Calculated properties

crystal; space group; case; theory; result
PbSnS₂; P2₁/c; nanosheet, 1 ML; r2SCAN+rVV10; "mean distance to the nearest neighbour 2.611 Å; height between the outermost atoms 2.949 Å; lattice constant a 5.915 Å; lattice constant b 5.919 Å"
ZnSn₂Bi; R3m; (11-20) surface plane, 4.4 Å thick layer; r2SCAN; "mean distance to the nearest neighbour 2.729 Å; distance between the film's outermost nuclei 3.262 Å; shortest distance between two atoms 2.692 Å"
BaAuGe; P-6m2; (11-20) surface plane, 6.7 Å thick layer; r2SCAN; "mean distance to the nearest neighbour 2.803 Å; distance between the film's outermost nuclei 4.496 Å; shortest distance between two atoms 2.487 Å"
BeZn₂Se₂Te; P3m1; (11-20) surface plane, 6.0 Å thick layer; HSE06; "mean distance to the nearest neighbour 2.328 Å; distance between the film's outermost nuclei 4.304 Å; shortest distance between two atoms 2.135 Å"
Ta₂NbSiC₄; P3m1; (11-20) surface plane, 6.6 Å thick layer; r2SCAN; "mean distance to the nearest neighbour 1.947 Å; distance between the film's outermost nuclei 5.168 Å; shortest distance between two atoms 1.796 Å"
potassium hexafluoroarsenate(V) (KAsF₆); C2/m; (001) surface plane, 16.8 Å thick layer; HSE06; "mean distance to the nearest neighbour 1.869 Å; distance between the film's outermost nuclei 14.93 Å; shortest distance between two atoms 1.727 Å"
MgNiIn; Pnma; (100) surface, 8.5 Å film; r2SCAN; "mean distance to the nearest neighbour 2.544 Å; distance between the film's outermost nuclei 6.896 Å; shortest distance between two atoms 2.461 Å"
silver indium disulfide (AgInS₂); Pmn2₁; (100) surface plane, 6.2 Å thick layer; r2SCAN; "mean distance to the nearest neighbour 2.421 Å; distance between the film's outermost nuclei 4.793 Å; shortest distance between two atoms 2.352 Å"